Calculated properties

Compound; Space group; Theory; AMSET-calculated mobility at 300 K for an electron concentration of 10¹⁹ cm⁻³ [cm² V⁻¹ s⁻¹]
monoclinic Zn₂Ge₂SbAs₃; No. 5; AMSET without the carriers' screening of phonons (r2SCAN's bands fitted to HSE06's, with spin-orbit coupling); 1715